Simulation summary

Within DFT (PBEsol), an indium dopant on a germanium site (In$_{\mathrm{Ge}}$) (6-fold site) in Ge$_{3}$N$_{8}$Si$_{3}$ (R-3m, no. 166) (site fraction 1/6) is found to have a lattice constant a of 5.676 Å, a lattice constant c of 14.11 Å, a mean distance from the doped site to its 6 nearest neighbours of 2.124 Å and a change in volume per atom of 3.209 %. SnSiO4 (Pc) was studied in r2SCAN meta-GGA, where its theoretical widest gap near the Fermi level equals 3.488 eV and its theoretical gap between filled and empty levels equals 3.488 eV. Within DFT-LDA, F substituting for O (site 3 of 3) in HfSn3O8 (C2/m) (1 in 16) is found to have a lattice constant a of 9.559 Å, a lattice constant b of 6.459 Å, a lattice constant c of 4.780 Å, a mean distance from the doped site to its 3 nearest neighbours of 2.167 Å and a change in volume per atom of 2.540 %. Within r2SCAN+rVV10, Al$_{5}$Mo (P6$_{3}$22, no. 182) is found to have a density of states within about 0.4 eV of the Fermi level of 0.180 states/eV per atom. Within SevenNet-0 (machine-learned potential), a bromine dopant on a sulfur site (Br$_{\mathrm{S}}$) in strontium disulfide (I4/mcm, no. 140) (site fraction 1/16) is found to have a substitution energy of -0.2 eV. Within PBE+D3(BJ), a neutral selenium-on-molybdenum antisite (Se$_{\mathrm{Mo}}$) in MoSSe (P-3m1, no. 164) (24-atom supercell, referenced to the pure elements) is found to have a formation energy of 5.6 eV. Within DFT (PBE), PbSi2Ge3 (Imm2) is found to have a volume of 25 Å³ per atom. Within r2SCAN+D3(BJ), antifluorite dicalcium silicide(111) (4.1 Å thick film) is found to have an electron affinity of 1.9 eV. Within DFT (PBEsol), the (11-20) surface of Cd2Mn3Te5 (R3m) (9.0 Å film) (remark: not the ground state) is found to have a largest spin moment on one atom of 4.293 μB. A bromine dopant on a sulfur site (Br$_{\mathrm{S}}$) (site 5 of 7) in Mo$_{4}$S$_{7}$Se (P3m1, no. 156) (3.57% Br doping) was studied in DFT-LDA (remark: doubtful), where its net spin moment of the cell equals 0.005 μB and its largest spin moment on one atom equals 0.002 μB. GeSi$_{3}$(100) (Pmn2$_{1}$, no. 31) (3.9 Å film with H-terminated surfaces) was studied in HSE06@PBE, where its ionization energy equals 6.0 eV. A neutral scandium monovacancy (V$_{\mathrm{Sc}}$) (3-fold site) in Sc$_{2}$SeTe$_{2}$ (P-6m2, no. 187) (35-atom supercell, referenced to the pure elements) was studied in DFT-LDA (remark: doubtful: it includes the strain energy of another functional's geometry), where its formation energy equals 3.3 eV.